{"formula": "baddeleyite (zirconium dioxide)", "case": "niobium–yttrium complex (Nb(Zr)–Y(Zr)), charge +1, spin 1/2, about C1 symmetry, nucleus: Zr with 7 O at 2.03 to 2.34 Å, 2.17 Å from the atom with the most spin", "xc": "HSE06", "e²qQ/h (⁹¹Zr) [MHz]": 24.9, "asymmetry parameter η": 0.87, "local spin population from Voronoi analysis [electrons]": -0.015, "s contribution to the site's PAW-sphere spin magnetisation [electrons]": -0.003, "integrated p spin density inside the atomic PAW sphere [electrons]": -0.001, "integrated d spin density inside the atomic PAW sphere [electrons]": -0.011}